DFT results

DFT-PBEsol run on ordered Cd0.5Zn0.5Rh (Fm-3m) finished: compression modulus = 178 GPa
PET-MAD-S 1.6 (machine-learned potential) run on InAu5 (P-6m2) finished: compression modulus = 105 GPa
PET-OMAD-S (machine-learned potential) run on In3Zn3PtPd2Zr3 (Imm2) finished: compression modulus = 124 GPa
DFT-r2SCAN run on La2Gd2ON3 (Pm) finished: compression modulus = 144 GPa
DFT-PBEsol run on Al6ZnCa2 (C2/m) finished: compression modulus = 61 GPa
PET-OMAD-S (machine-learned potential) run on HT-PtTiGe (Pnma) finished: compression modulus = 175 GPa
DFT-PBEsol run on GaAu2CdBa (I-4m2) finished: compression modulus = 66 GPa
DFT-PBEsol run on MoAl2SrBa2O9 (P-3m1) finished: compression modulus = 160 GPa